interstitial O in amorphous In-Ga-Zn oxide (In:Ga:Zn = 3:1:1), at a site where it rests at charge 0 as a peroxide ion, with O bonded to Zn at 2.01 Å, Zn at 2.01 Å, Zn at 2.09 Å, and O bonded to Zn at 1.95 Å, In at 2.42 Å, Zn at 2.46 Å
functional: HSE06
remark: a learned potential made the glass; not checked against measurements, and a related check on crystals missed; a single hole may be bound too weakly; one site in one model
correlation energy U including structural relaxation: -0.88 eV

near-interface regular oxygen atom, a-HfO₂ on a-In₂O₃, 3.0 Å into the amorphous HfO2 from interface 2, total charge +1, reaction: O-H → H on another O, sought towards the channel's middle
functional: r2SCAN
remark: one path at one site in one model; only H's modes are counted; not checked against measurements
vibrational zero-point term in the forward activation barrier for ¹H: -0.146 eV
zero-point energy correction to the forward activation energy, with deuterium: -0.103 eV
ΔZPE‡_rev (H): -0.138 eV
ZPVE correction to the reverse reaction barrier with D: -0.098 eV
ZPE correction to the reaction energy (H): -0.008 eV
zero-point vibrational energy (ZPVE) correction to the energy of reaction, deuterium case: -0.006 eV

bare CoSi2(111), ending in a Si-Co-Si trilayer, surface Co atom (bonded to 7 Si, and to Si of the adsorbate; 0.4 Å below the adsorbate-free surface's top heavy atom) beside reacted SiH3(NiPr2) (split into C6H16NSi (on Co and Si) and H (on Co and Si)), coverage 0.91 per nm²
functional: r²SCAN ΔSCF on r²SCAN+rVV10 geometries
remark: its lab check passed, but had no case like this; other products may be lower
Co 2p3/2 core-level shift with respect to the substrate line: 0.14 eV
initial-state part of BE(Co 2p3/2) − BE(substrate Co 2p3/2): 0.22 eV
Co 2p3/2 XPS shift due to final-state effects, measured from the substrate's own peak: -0.08 eV

excess Co atom in non-crystalline CaMgSi₂O₆, energetically preferred site of each cell, arithmetic mean over cells
functional: DD-PBE0 on r²SCAN geometries
remark: not checked against measurements; a learned potential made the glass; this method may prefer other sites
E(+/0) - E_VBM: 5.59 eV
E(0/−) - E_VBM: 6.36 eV

a-InGaZnO₄ at a low density of 4.75 g/cm³, H atom (neighbours Ga at 1.54 Å (which has 3 O); nearest O at 2.62 and 2.85 Å) at an O vacancy holding one H (charge -1; as H on metal; the missing O was bonded to 1 In, 1 Ga and 1 Zn; nearest metals In at 1.7 Å, Zn at 1.8 Å, Ga at 2.3 Å, In at 3.7 Å and In at 4.2 Å)
functional: r2SCAN
remark: such values missed their lab check, which had only other elements; a learned potential made the glass; metals trap two of the electrons, and in HSE06 such forms are almost never as stable as charge +1
²H quadrupole coupling constant C_Q: 0.078 MHz
EFG asymmetry parameter η: 0.06

amorphous SiOCN with 11% H (modelled as Si40O40N18C10H14), reaction Si-C + NH3 → Si-NH2 + H-C of one molecule with one Si-C bond, at one 1.88 Å bond picked as typical, with the attacked Si bonded to 2 O, 1 N and 1 C, and the leaving C to 2 H and 2 Si at angles of 106°, 106° and 129° to the bond, before the molecule comes
functional: r²SCAN+rVV10
remark: the glass is a bond-switching model
q_Bader(attacked Si): 3.11 e
net Bader charge on the departing C: -1.49 e

H-covered Si(111), reaction SiCl2(g) + H* → SiHCl2* (insertion in a surface bond) at a surface Si atom, surface supercell of 1.15 nm²
functional: r²SCAN+rVV10
ZPE correction to the activation barrier, relative to the adsorbed state: 0.00 eV
ZPE(TS) − ZPE(separated reactants): 0.00 eV
ZPE correction to the adsorption energy of the unreacted adsorbed state: 0.00 eV
change in zero-point energy from the separated reactants to the product: 0.07 eV

Hf₀.₅Zr₀.₅O₂ (Pca2₁) doped with Ti at 9.38% of the cation sublattice, zero pressure, single Zr₁₅Hf₁₄Ti₃O₆₄ SQS realization, uniform (no nucleation or domain walls) switching via Pbcm with through-plane O displacement past the cations
functional: r²SCAN+rVV10
volume per cation at the transition state: 32.31 Å³
computed energy band gap (at the transition state): 3.46 eV

free pair of neutral hydrogen and krypton atoms, energetically lowest electronic state obtained
functional: scalar-relativistic r²SCAN
E(HOMO) at a distance of 2 Å: -5.98 eV
E(HOMO) at a distance of 2.2 Å: -6.63 eV
E(HOMO) at a distance of 2.4 Å: -7.12 eV
E(HOMO) at a distance of 2.6 Å: -7.47 eV

free pair of neutral yttrium and tellurium atoms, lowest potential curve found, separated-atom asymptote set to zero
functional: scalar-relativistic CCSD(T)
remark: not checked against measurements
interatomic potential energy U(r) at r = 0.4 Å: 5550.8 eV
interatomic potential energy U(r) at r = 0.45 Å: 3959.3 eV
interatomic potential energy U(r) at r = 0.5 Å: 2931.8 eV
interatomic potential energy U(r) at r = 0.6 Å: 1704.8 eV
interatomic potential energy U(r) at r = 0.7 Å: 1014.6 eV
interatomic potential energy U(r) at r = 0.8 Å: 610.8 eV

substrate-free ZrO₂ film with a thickness of 5 cation layers, cut parallel to the (111) plane of the polar Pca21 crystal, polar axis c, in-plane lattice relaxed, with areas as cut, with 1 × (OH⁻ added on the positive face and H⁺ added on the negative face) per 46 Å² cell
functional: r²SCAN+rVV10
remark: not checked against measurements
mean bond length ⟨d⟩ between OH and its 2 cation neighbours on the face with negative bound charge: 2.20 Å
average Bader charge q_B of OH bridging 2 cations on the negatively polarised face: -0.71 e

lone Re atom on a substrate-free h-BN monolayer having a single vacancy at an N site
functional: r²SCAN+rVV10
remark: not checked against measurements; leaving the opening costs more
activation energy for passing through the sheet from above, starting from the landing site: 3.73 eV
activation energy for passing through the sheet from below, starting from the landing site: 3.73 eV

bare NiO(100), reaction Ni* + CH3COOH(g) → Ni(CH3COO)* + H* (on O) at a top Ni atom (originally bonded to 5 O), 1.38 nm² cell
functional: HSE06-D3(BJ)//r²SCAN+rVV10
remark: not checked against measurements
reaction energy of ligand uptake: -1.32 eV

a-HfO₂ with a surface OH coverage of 6.7 per nm², 1,2,4-triazole adsorbed, supercell area of 1.19 nm²
functional: HSE06-D3(BJ)//r²SCAN+rVV10
remark: not checked against measurements; one patch of a glass that a learned potential made
adsorption energy of the intact molecule, negative when bound: -1.51 eV

bare Ge(001) slab with the (2×1) reconstruction, band of the wag of SiH2 bonded to Ge and Si (mixed with the twist of SiH2 bonded to Ge and Si; one mode per cell) at the reacting site after the step Si2H6(g) → Si2H5* + H* (at neighbouring atoms of two dimers in one row (bare Ge and bare Ge)), simulation cell of 2.6 nm²
functional: PBEsol
remark: not checked against measurements; the product may have lower forms; rough, from few k-points
per-cell infrared absorption intensity summed over x and y in the surface plane: 620 km/mol

gas-phase reaction Si(NMe2)3(O2CH) → SiH(NMe2)3 + CO2
functional: r²SCAN-D4//PBE0-D3(BJ)
remark: not checked against measurements
one-step activation enthalpy at 298 K: 202.9 kJ mol⁻¹

charge-compensated Sc-doped tetragonal ZrO₂ (P42/nmc) with Sc on 6.25% of cation sites and vacancies on 1.56% of O sites, in-plane cell vectors of the polar phase's (111) plane scaled by -2% biaxial strain, own orientation of lowest energy, one special quasi-random Zr₃₀Sc₂O₆₃ cell
functional: PBEsol
remark: the same calculation in r2SCAN+rVV10 missed its lab check
energy above the polar Pca2_1 film: -12.8 meV per formula unit

Ni in place of one Si atom 0.6 Å below the Si-terminated C54-TiSi2(111) surface, axes a < b < c, Ni relaxes off the site
functional: rev-vdW-DF2
remark: the clean surface is partly reconstructed
height of Ni relative to the top atomic plane of the clean surface: -1.68 Å
Ni displacement from the ideal lattice site: 1.08 Å
distance between Ni and the closest Si atom: 2.17 Å
distance between Ni and the closest Ti atom: 2.53 Å
Bader charge on Ni: -1.15 e
largest atomic displacement in the host lattice: 0.51 Å

4H-silicon carbide, Fe at the C position, at the 2a Wyckoff position with 4 Si nearest neighbours, average distance 1.89 Å
functional: DD-RSH-CAM
nearest-neighbor Fe-C distance (charge state +3): 2.10 Å
off-centre displacement of the Fe atom at charge +3: 1.39 Å
nearest-neighbor Fe-Si distance (charge state +2): 2.19 Å
off-centre displacement of the Fe atom at charge +2: 0.98 Å
nearest-neighbor Fe-Si distance (charge state +1): 2.12 Å
off-centre displacement of the Fe atom at charge +1: 1.02 Å

amorphous oxide with a metal composition of In:Ga:Zn = 10:1:1, O atom (bonded to 4 In; 3.17 Å from the defect) at an O vacancy (charge +2; the missing O was bonded to 3 In; nearest metals In at 2.1 Å, In at 2.3 Å, In at 2.5 Å, In at 2.9 Å and In at 3.4 Å)
functional: LAK on r²SCAN geometries
remark: such values missed their lab check; a learned potential made the glass
C_Q(¹⁷O): 3.49 MHz

Si(001)-(2×1), bare except at the reaction site, reaction BH2* → BH* + H* (decomposition of an adsorbed fragment; the group's H moves to a surface Si atom that is three or more bonds from its site, and its B atom bonds to a surface Ge atom that is bonded to its site) at the two atoms of one dimer (Ge-BH2 and Ge-H), surface supercell of 2.36 nm²
functional: r²SCAN+rVV10
remark: the surface rearranged as it relaxed
transition-state interatomic distance of the H–Si bond made in the reaction: 1.66 Å
transition-state interatomic distance of the B–Ge bond made in the reaction: 2.05 Å
d(B–H) at the TS (bond cleaved): 1.86 Å
lower bound on the imaginary vibrational wavenumber of the transition state: 846 1/cm

nickel monoaluminide (NiAl) in No. 221, Ti at the Al position
functional: RPBE on r²SCAN geometries
remark: not checked against measurements
E_sol(Ti), μ_Ti = E_bulk(Ti), μ_Al = E_bulk(Al): 0.37 eV

anatase (titania)
functional: r2SCAN
upper edge of the phonon spectrum (162-site supercell, LO-TO splitting neglected): 886 1/cm

(100) surface of δ-ZnCl₂, reaction Zn* + 2 Cl* + 2 Hacac(g) → Zn vacancy + Zn(acac)2(g) + 2 HCl(g) at a top Zn atom (originally bonded to 4 Cl), cell area 1.82 nm²
functional: RPBE//r²SCAN+rVV10
remark: r2SCAN+rVV10 missed its lab check on which materials etch
overall reaction energy, normalized per atom removed: 1.86 eV

wurtzite AlN with Sc on 50% of the cation sites, with the dopants filling whole columns along c, stress-free, Al24Sc24N48 cell, uniform polarization reversal through the layered hexagonal structure
functional: HSE06 on r²SCAN+rVV10 geometries
remark: not checked against measurements
transition-state energy for polarization switching, relative to the initial polar state: 37.3 meV per formula unit

gaseous Ni(CO)3(NH3), name: amminetricarbonylnickel
functional: ωB97M-V//ωB97X-D3(BJ)
Ni 3d character of the orbital vacated on vertical ionization: 75 %
C 2p character of the orbital vacated on vertical ionization: 10 %
O 2p character of the orbital vacated on vertical ionization: 6 %
C 2s character of the orbital vacated on vertical ionization: 5 %
r.m.s. radius of the orbital that loses an electron on vertical ionisation: 1.2 Å

anatase-phase TiO₂ in which 1 La and 1 Sb replace Ti atoms in a cell of 8 formula units, minimum-energy configuration among those examined, at zero applied stress
functional: r²SCAN+rVV10
remark: this method missed its lab check; the rutile cell is partly reconstructed; functionals give different forms of the rutile cell; these methods wrongly put other TiO2 phases below rutile
total energy referenced to the rutile polymorph: -9.9 meV per formula unit

clean RuO₂(110) surface, reaction aniline → NHPh* + H* (by N-H scission), supercell area of 1.18 nm²
functional: r²SCAN+rVV10
remark: r2SCAN+rVV10's magnetism here may be an artefact
interatomic distance across the newly formed H–O bond in the relaxed product: 0.97 Å

amorphous Si3N4 with 4.3 F and 4.3 NH per nm², etch step (*N)2SiF2 + H2O(g) → (*N)SiF2(OH) + *NH (H2O breaking the Si-N back bond; once the site has reacted with 1 HF), at a site where one Si atom starts bonded to F at 1.58, F at 1.58, N at 1.73, N at 1.74 Å, 1.16 nm² cell
functional: r²SCAN+rVV10
remark: not checked against measurements; one patch of a glass that a learned potential made; one site of one small amorphous model; the surface is metastable, as it has a lower form
adsorption energy before reaction (negative if bound): -0.53 eV
best-site reaction energy, ΔE_r, with the separated reactants as the zero of energy: -1.27 eV

hcp Zr twin boundary with twin plane (325̄3)
functional: r2SCAN
remark: a lower structure may exist; may depend on the cell's size
minimum Zr–Zr separation: 2.80 Å

model 2 of an amorphous HfO₂ film on amorphous SiO₂, O atom (bonded to 3 Hf at 1.99 to 2.12 Å; 1.2 Å into the amorphous HfO2 from the interface) in a stack
functional: PBEsol ΔSCF on HSE06 geometries
remark: atoms' shifts narrowly missed their lab check; one small model of the interface
ΔE_B(O 1s) referenced to the average line position inside the a-HfO₂ layer: 0.10 eV
initial-state O 1s CLS (vs. a-HfO₂ interior average): -0.08 eV
final-state part of the O 1s CLS (vs. a-HfO₂ interior mean): 0.18 eV

perovskite SrTiO₃ with 1 substitutional In_Ti and 1 interstitial H in 4 formula units, most stable configuration found, fully relaxed cell, P1 symmetry
functional: PBEsol
remark: not checked against measurements
lowest non-acoustic phonon frequency at the gamma point (21-atom cell, LO-TO splitting omitted): 49 1/cm
highest Γ-point optical phonon frequency (21-atom cell, without LO-TO splitting): 2545 1/cm